Lu2ZrO5 in Cmcm, interstitial Br | r2SCAN | interstitial bromine binding energy: -2.04 eV | ΔV on adding one Br atom: 4.7 Å3 | change in total cell magnetisation on addition of one bromine atom: 1 Bohr magnetons
V8C7 in P4332, interstitial Br | r2SCAN | interstitial bromine binding energy: -4.37 eV | ΔV on adding one Br atom: 17.0 Å3 | change in total cell magnetisation on addition of one bromine atom: 0.00 Bohr magnetons
calcium palladium arsenide (Ca2Pd9As3) in No. 15, interstitial Br (Br(i)) | r2SCAN | interstitial bromine binding energy: -1.12 eV | ΔV on adding one Br atom: 39.7 Å3 | change in total cell magnetisation on addition of one bromine atom: 0.00 Bohr magnetons
alpha-O7Sr2V2, interstitial Br (Br(i)) | r2SCAN | interstitial bromine binding energy: -2.41 eV | ΔV on adding one Br atom: 27.7 Å3 | change in total cell magnetisation on addition of one bromine atom: 1 Bohr magnetons
Ba5Ga6O14 in Cmc21, interstitial Br | r2SCAN | interstitial bromine binding energy: -2.06 eV | ΔV on adding one Br atom: 24.7 Å3 | change in total cell magnetisation on addition of one bromine atom: 1 Bohr magnetons
calcium lutetium oxide (CaLu2O4) in No. 62, interstitial Br (Br(i)) | r2SCAN (remark: with one O atom pushed out of its site, with the framework broken) | interstitial bromine binding energy: -3.96 eV
ruthenium germanide (Ru2Ge3) in No. 60, interstitial Br (Br(i)) | r2SCAN (remark: may include the filling of a band, with the framework broken) | interstitial bromine binding energy: -6.00 eV
hafnium nitride (Hf4N3) in No. 160, interstitial Br (Br(i)) | r2SCAN (remark: with the framework broken) | interstitial bromine binding energy: -2.84 eV
C2Hf3O in No. 12, interstitial Br (Br(i)) | r2SCAN (remark: with one O atom pushed out of its site, with the framework broken) | interstitial bromine binding energy: -4.50 eV
monoclinic wolframite NbO4Sc, interstitial Br (Br(i)) | r2SCAN (remark: with one O atom pushed out of its site, with the framework broken) | interstitial bromine binding energy: -5.90 eV